DFT results

Crystal & Case & Functional & Remark & Base-10 logarithm of the unimolecular rate constant from the adsorbed state in s⁻¹ at 250 °C \\
\hline
amorphous SiO2 with 4.1 OH per nm² & reaction O-[C5H15N2Si]* + Hf(NMe2)4 → O-Hf(NMe2)3* + [C5H15N2Si]NMe2 (Hf(NMe2)4 = tetrakis(dimethylamido)hafnium) at a full inhibitor layer of tris(dimethylamino)(methyl)silane (bound by SiMe(NMe2)3 + H* → SiC5H15N2* + C2H7N; 1.4 per nm²), less one molecule per cell,, 1.45 nm² cell, gas at 10 Pa & transition-state theory on ωB97M-V//r²SCAN+rVV10 & not checked against measurements; one patch of a glass that a learned potential made; the slab has a lower form; with estimated vibrations & -6.4 \\